DFT results

[LAK on r²SCAN geometries] a-InGaZnO4 at a low density of 5.24 g/cm³, O atom (bonded to 2 In and 1 Zn; 1.97 Å from the defect) at interstitial H (charge -1; as a hydroxyl; nearest metals Zn at 2.3 Å, Zn at 2.6 Å, In at 2.9 Å, In at 3.0 Å and In at 3.3 Å) (remark: such values missed their lab check; a learned potential made the glass; metals trap two of the electrons, and in HSE06 such forms are almost never as stable as charge +1): C_Q (e²qQ/h) of ¹⁷O = 2.82 MHz